First-principles data

Task: estimate the PET-OMAD-S (machine-learned potential) result for Ta2Sn (space group I4/mmm).
Answer: elastic constant C44 87.55 GPa, isotropic Poisson ratio (VRH) 0.323, longitudinal wave speed cL in a polycrystal 4.315 km s⁻¹, speed of sound (shear waves, polycrystal) 2.208 km s⁻¹ and Debye temperature from elastic constants 277.9 K

Task: estimate the PET-OMat-S (machine-learned potential) result for LaAg5 (space group P6/mmm).
Answer: elastic constant C44 17.82 GPa, isotropic Poisson ratio (VRH) 0.363, longitudinal wave speed cL in a polycrystal 3.335 km s⁻¹, speed of sound (shear waves, polycrystal) 1.547 km s⁻¹ and Debye temperature from elastic constants 185.7 K

Q: What does AM05 give for AsPdRh (space group F-43m)?
A: The elastic constant C44 is 53.90 GPa and the isotropic Poisson ratio (VRH) is 0.438.

Q: What does GGA-PBEsol give for BaGaSb (space group P3m1)?
A: The elastic constant C44 is 33.14 GPa, the isotropic Poisson ratio (VRH) is 0.266, the longitudinal wave speed cL in a polycrystal is 3.394 km s⁻¹, the speed of sound (shear waves, polycrystal) is 1.918 km s⁻¹ and the Debye temperature from elastic constants is 202.2 K.

Task: estimate the GFN1-xTB (tight binding) result for Al3As3Ga2P2 (space group R3m).
Answer: elastic constant C44 28.12 GPa, isotropic Poisson ratio (VRH) 0.286, calculated Vickers hardness (empirical relation) 4.915 GPa, longitudinal wave speed cL in a polycrystal 5.345 km s⁻¹, speed of sound (shear waves, polycrystal) 2.926 km s⁻¹ and Debye temperature from elastic constants 345.9 K

Q: What does PET-OMat-S+D3(BJ) (machine-learned potential) give for LaNbO8Si2 (space group I-4)?
A: The elastic constant C44 is 37.69 GPa, the isotropic Poisson ratio (VRH) is 0.349, the longitudinal wave speed cL in a polycrystal is 7.277 km s⁻¹, the speed of sound (shear waves, polycrystal) is 3.507 km s⁻¹ and the Debye temperature from elastic constants is 531.2 K.

Task: estimate the MACE-MPA-0 (machine-learned potential) result for Mg3ZrAg4 (space group P4/mmm).
Answer: elastic constant C44 39.12 GPa, isotropic Poisson ratio (VRH) 0.316, longitudinal wave speed cL in a polycrystal 3.964 km s⁻¹, speed of sound (shear waves, polycrystal) 2.057 km s⁻¹ and Debye temperature from elastic constants 255.2 K

Task: estimate the MACE-MPA-0+D3(BJ) (machine-learned potential) result for MgSc2Se4 (space group I-42m).
Answer: elastic constant C44 15.34 GPa and isotropic Poisson ratio (VRH) 0.340

Q: What does SevenNet-l3i5 (machine-learned potential) give for Cd2Ga2O5 (space group R3m)?
A: The elastic constant C44 is 21.94 GPa, the isotropic Poisson ratio (VRH) is 0.432, the longitudinal wave speed cL in a polycrystal is 5.085 km s⁻¹, the speed of sound (shear waves, polycrystal) is 1.760 km s⁻¹ and the Debye temperature from elastic constants is 252.3 K.

Q: What does PET-OMAD-S (machine-learned potential) give for Zr4V2CN5 (space group P3m1)?
A: The elastic constant C44 is 93.12 GPa, the isotropic Poisson ratio (VRH) is 0.280, the longitudinal wave speed cL in a polycrystal is 7.597 km s⁻¹, the speed of sound (shear waves, polycrystal) is 4.200 km s⁻¹ and the Debye temperature from elastic constants is 631.5 K.

Q: What does PET-MAD-S 1.6 (machine-learned potential) give for C3Ta2V2 (space group R3m)?
A: The elastic constant C44 is 162.8 GPa, the isotropic Poisson ratio (VRH) is 0.232, the longitudinal wave speed cL in a polycrystal is 6.505 km s⁻¹, the speed of sound (shear waves, polycrystal) is 3.843 km s⁻¹ and the Debye temperature from elastic constants is 568.2 K.

Task: estimate the GGA-PBEsol result for InMg2NaS4 (space group I-42m).
Answer: elastic constant C44 22.08 GPa, highest zone-center phonon frequency of the computed cell 334.2 cm⁻¹, isotropic Poisson ratio (VRH) 0.372, longitudinal wave speed cL in a polycrystal 4.904 km s⁻¹, speed of sound (shear waves, polycrystal) 2.212 km s⁻¹ and Debye temperature from elastic constants 256.2 K